{"compound": "In₅P₄Sb", "space_group": "I4̄, tetragonal", "method": "MACE-MPA-0 (machine-learned potential)", "elastic stiffness c44 [GPa]": 34.72, "highest phonon frequency at q = 0 for the cell used in the calculation [1/cm]": 315.3, "ν_VRH": 0.319, "estimated Vickers hardness (empirical correlation) [GPa]": 3.824, "speed of sound (longitudinal, polycrystalline) [km s⁻¹]": 4.441, "transverse sound velocity v_t of the polycrystalline aggregate [km s⁻¹]": 2.289}
{"compound": "GaAg₂BS₄", "space_group": "I4̄, tetragonal", "method": "PET-MAD-S 1.6 (machine-learned potential)", "elastic stiffness c44 [GPa]": 14.38, "ν_VRH": 0.385, "speed of sound (longitudinal, polycrystalline) [km s⁻¹]": 4.574, "transverse sound velocity v_t of the polycrystalline aggregate [km s⁻¹]": 1.981, "Debye temperature (elastic) [K]": 250.5}
{"compound": "Al₂Ag₄Mg", "space_group": "R3̄m, rhombohedral", "method": "PET-OMat-S (machine-learned potential)", "elastic stiffness c44 [GPa]": 19.68, "ν_VRH": 0.329, "speed of sound (longitudinal, polycrystalline) [km s⁻¹]": 4.072, "transverse sound velocity v_t of the polycrystalline aggregate [km s⁻¹]": 2.058, "Debye temperature (elastic) [K]": 260.7}
{"compound": "Al₂GaCo₃", "space_group": "P4/mmm, tetragonal", "method": "MACE-MPA-0 (machine-learned potential)", "elastic stiffness c44 [GPa]": 128.9, "ν_VRH": 0.266, "speed of sound (longitudinal, polycrystalline) [km s⁻¹]": 6.747, "transverse sound velocity v_t of the polycrystalline aggregate [km s⁻¹]": 3.809, "Debye temperature (elastic) [K]": 555.6}